DFT results

At the r²SCAN level, Sr3Y(BO3)3 [R-3] shows a percent change of axes for 1 percent of volume (a) of 0.35 and a percent change of axes for 1 percent of volume (c) of 0.29.
According to r²SCAN, HfTeO₅ [C2/c] has a percent change of axes for 1 percent of volume (a) of 0.30, a percent change of axes for 1 percent of volume (b) of 0.33 and a percent change of axes for 1 percent of volume (c) of 0.40.
According to r2SCAN+U, Mg₂VO₄ [I4₁/amd] has a percent change of axes for 1 percent of volume (a) of 0.35 and a percent change of axes for 1 percent of volume (c) of 0.30.
At the r²SCAN level, CuRh2O4 [I41/amd] shows a percent change of axes for 1 percent of volume (a) of 0.10 and a percent change of axes for 1 percent of volume (c) of 0.80.
At the r²SCAN level, Cs₂LiVO₄ [Cmc2₁] shows a percent change of axes for 1 percent of volume (a) of 0.21, a percent change of axes for 1 percent of volume (b) of 0.50 and a percent change of axes for 1 percent of volume (c) of 0.29.
At the r²SCAN level, Er₃NiAl₃Ge₂ [P6̄2m] shows a percent change of axes for 1 percent of volume (a) of 0.37 and a percent change of axes for 1 percent of volume (c) of 0.27.
According to r²SCAN, Ti2AlN [P63/mmc] has a percent change of axes for 1 percent of volume (a) of 0.33 and a percent change of axes for 1 percent of volume (c) of 0.34.
According to r²SCAN, CaFe₄Al₈ [I4/mmm] has a percent change of axes for 1 percent of volume (a) of 0.34 and a percent change of axes for 1 percent of volume (c) of 0.32.
At the r²SCAN level, ε-NiIn [P6/mmm] shows a percent change of axes for 1 percent of volume (a) of 0.33 and a percent change of axes for 1 percent of volume (c) of 0.33.
According to r2SCAN+rVV10, MgCd₂Se₂S [Cmc2₁] has a percent change of axes for 1 percent of volume (a) of 0.33, a percent change of axes for 1 percent of volume (b) of 0.34 and a percent change of axes for 1 percent of volume (c) of 0.32.
According to r2SCAN+rVV10, SrInAs [Pnma] has a percent change of axes for 1 percent of volume (a) of 0.41, a percent change of axes for 1 percent of volume (b) of 0.25 and a percent change of axes for 1 percent of volume (c) of 0.34.
According to r²SCAN, SrScSi₄N₇ [P6₃mc] has a percent change of axes for 1 percent of volume (a) of 0.34 and a percent change of axes for 1 percent of volume (c) of 0.32.
At the r²SCAN level, tetragonal BaTiO₃ shows a percent change of axes for 1 percent of volume (a) of 0.12 and a percent change of axes for 1 percent of volume (c) of 0.77.
At the r2SCAN+rVV10 level, stannite Cu₂HgSiTe₄ [I4̄2m] shows a percent change of axes for 1 percent of volume (a) of 0.33 and a percent change of axes for 1 percent of volume (c) of 0.34.
At the r²SCAN level, ZnGaPS [R3m] shows a percent change of axes for 1 percent of volume (a) of 0.34 and a percent change of axes for 1 percent of volume (c) of 0.33.
According to r2SCAN+rVV10, MgMoTeO₆ [P2₁2₁2] has a percent change of axes for 1 percent of volume (a) of 0.12, a percent change of axes for 1 percent of volume (b) of 0.26 and a percent change of axes for 1 percent of volume (c) of 0.62.
According to r²SCAN, BaZrN₂ [P4/nmm] has a percent change of axes for 1 percent of volume (a) of 0.24 and a percent change of axes for 1 percent of volume (c) of 0.51.
At the r2SCAN+rVV10 level, AgZn₂AlTe₄ [I4̄2m] shows a percent change of axes for 1 percent of volume (a) of 0.34 and a percent change of axes for 1 percent of volume (c) of 0.32.
At the r2SCAN+U level, MgMn2O4 [I41/amd] (remark: In frozen waves, with the same functional and other k-points, the mode nearest to the one at 191 cm⁻¹ lies at 202, so that frequency is doubtful) shows a percent change of axes for 1 percent of volume (a) of 0.22 and a percent change of axes for 1 percent of volume (c) of 0.55.
According to r²SCAN, Ba3NbF10 [Cmcm] has a percent change of axes for 1 percent of volume (a) of 0.33, a percent change of axes for 1 percent of volume (b) of 0.40 and a percent change of axes for 1 percent of volume (c) of 0.27.
According to r²SCAN, SrCaGa₄O₈ [Imm2] has a percent change of axes for 1 percent of volume (a) of 0.42, a percent change of axes for 1 percent of volume (b) of 0.27 and a percent change of axes for 1 percent of volume (c) of 0.31.
At the r²SCAN level, PrRh2Ge2 [I4/mmm] shows a percent change of axes for 1 percent of volume (a) of 0.28 and a percent change of axes for 1 percent of volume (c) of 0.44.
According to r2SCAN+rVV10, MnN₂Se₂ [C2/m] has a percent change of axes for 1 percent of volume (a) of 0.09, a percent change of axes for 1 percent of volume (b) of 0.11 and a percent change of axes for 1 percent of volume (c) of 0.77.
At the r2SCAN+U level, CrO(PO₄) [Pnma] shows a percent change of axes for 1 percent of volume (a) of 0.51, a percent change of axes for 1 percent of volume (b) of 0.02 and a percent change of axes for 1 percent of volume (c) of 0.46.